Co₃NiPtCu in C2, #5, transition: Curie
functional: PBE force theorem
Curie-Weiss temperature by the force theorem: 1236 K
magnon bandwidth by the force theorem: 452 meV
spin-wave stiffness by the force theorem: 683 meV Å²

ZnMn2Se4 in Fd-3m, transition: Curie
functional: PBE force theorem
Curie-Weiss temperature by the force theorem: 274 K
magnon bandwidth by the force theorem: 47 meV
spin-wave stiffness by the force theorem: 249 meV Å²
measured: Curie-Weiss temperature = -560 K (spinel)